[DFT-r2SCAN] rocksalt LaTe (space group #225), H interstitial (H_i): Eb of one added H atom = 0.37 eV, effective volume of one added hydrogen atom = 2.8 Å³, change in total cell magnetisation on addition of one hydrogen atom = 0.00 μ_B